Calculated properties

When a neutral In-site vacancy (V_In) (site 1 of 2) in orthorhombic scandium indium nitride ScInN2 (Pmmm) (supercell size: 24 atoms) is calculated with r²SCAN+rVV10 (remark: doubtful: the moment doesn't fit the electron count, so bands are partly filled on this k-mesh), the calculated maximum bandgap in the neighbourhood of the Fermi energy is 1.370 eV and the calculated energy of the lowest unoccupied state relative to the highest occupied state is 0.000 eV.
We ran r2SCAN on Bi substituting for As in Rh2Ni2AsP (P4mm) (1 in 4) and found that its a-axis lattice constant is 3.568 Å, its c-axis length is 6.094 Å, its mean dopant–neighbour distance over the 9 closest atoms is 2.627 Å and its volume change per atom is 3.651 %.